compound  symmetry  functional  result
ZrPt2Zn  Pmmn  r2SCAN meta-GGA  quadrupole coupling size (Zn) 5.04 MHz; highest NQR line (Zn) 1.38 MHz
Ba2ZnSbP  P21/m  r2SCAN+rVV10  quadrupole coupling size (Sb) 143 MHz; highest NQR line (Sb) 39.3 MHz; field gradient Vzz (P) -3.63 ×10²¹ V/m²; field gradient's asymmetry (P) 0.92
tetragonal La₂Pd₄CuSb₃  P4̄m2  r2SCAN meta-GGA  quadrupole coupling size (Cu) 17.7 MHz; highest NQR line (Cu) 8.86 MHz
rutile-type CaCl₂  -  r2SCAN+rVV10  quadrupole coupling size (Cl) 8.86 MHz; highest NQR line (Cl) 4.55 MHz
tetragonal ScZr₂Pd₂  P4/mbm  r2SCAN meta-GGA  quadrupole coupling size (Zr) 14.5 MHz; highest NQR line (Zr) 4.21 MHz; field gradient Vzz (Pd) 12.5 ×10²¹ V/m²; field gradient's asymmetry (Pd) 0.06; quadrupole coupling size (Pd) 199 MHz; highest NQR line (Pd) 59.8 MHz
orthorhombic Ca₂LaCu₂Zn₂Si₄  Immm  r2SCAN meta-GGA  quadrupole coupling size (La) 27.6 MHz; highest NQR line (La) 5.67 MHz; field gradient Vzz (Cu) 7.44 ×10²¹ V/m²; field gradient's asymmetry (Cu) 0.07; quadrupole coupling size (Cu) 39.6 MHz; highest NQR line (Cu) 19.8 MHz
rhombohedral NiPd₃Sb₁₂  R3̄  r2SCAN+rVV10  quadrupole coupling size (Pd) 16.1 MHz; highest NQR line (Pd) 4.57 MHz
monoclinic C₄H₁₂CoN₂O₆S₂  P2₁/c  r2SCAN+rVV10  quadrupole coupling size (Co) 134 MHz; highest NQR line (Co) 26.1 MHz; field gradient Vzz (S) -3.24 ×10²¹ V/m²; field gradient's asymmetry (S) 0.64; quadrupole coupling size (S) 5.44 MHz; highest NQR line (S) 2.90 MHz